DFT results

TlAu(SeO$_4$)$_2$ (space group C2/m) by r2SCAN+rVV10 -> calculated smallest direct band-gap energy E$_g$,dir 1.44 eV
NaLiO (space group P63/mmc) by HSE06 -> calculated smallest direct band-gap energy E$_g$,dir 4.69 eV
TlSrPS$_4$ (space group P2$_1$/m) by HSE06 -> calculated smallest direct band-gap energy E$_g$,dir 3.28 eV, bandgap calculated with spin–orbit coupling (SOC) 3.14 eV
K3BN2 (space group P42/mnm) by HSE06 -> calculated smallest direct band-gap energy E$_g$,dir 2.47 eV